- elemental iron in No. 229, (100) cleavage through a layer of substitutional Si on Fe sites, silicon sheet concentration 3.22/nm², equivalent to 1 in every 4 primitive planar cells, neutral supercell, split at an interlayer distance of 1.39 Å: DFT (PBEsol) (remark: this method missed its lab check) change in relaxed ideal work of fracture per Si atom (energy at the new surface minus that in the bulk, negative if embrittling) -0.61 eV, relative change in relaxed cleavage energy compared with the pristine crystal -5.1 %
- product complex of the gas-phase protolysis Rh(cod)Cp + HBr → Rh(cod)Br + CpH, singlet; cod: 1,5-cyclooctadiene: PW6B95-D3(BJ)//ωB97X-D3(BJ) (remark: not checked against measurements) ΔH(298 K) relative to separated reactants -21.4 kJ mol⁻¹
- NH2* dissociation into NH* and H* on the Si-terminated (112) surface of tetragonal WSi2 with 7.2 preadsorbed N atoms per nm², A = 1.24 nm²: harmonic transition-state theory on optB88-vdW//rev-vdW-DF2 (remark: the same calculation in rev-vdW-DF2 missed its lab check on clean surfaces' barriers; the surface itself rearranges) log10(k_f/s⁻¹) at 200 °C -3.0, log10(k_f/s⁻¹) at 300 °C -0.3, log10(k_f/s⁻¹) at 400 °C 1.5, log10 of the backward rate constant in site⁻¹ s⁻¹ at 300 °C and unit coverages -1.8
- ferroelectric orthorhombic hafnium dioxide, Y–Y defect pair (Y_Hf–Y_Hf), lowest-energy configuration for each charge state: DD-r2SCAN (remark: the pair may not be bound; its two charges lie on unlike sites or axes; not checked against measurements) (0/2−) level relative to the valence band maximum 1.08 eV, rate of change with pressure of E_T − E_V for the (0/-2) level -9 meV/GPa, d[E_C − ε(0/-2)]/dP 20 meV/GPa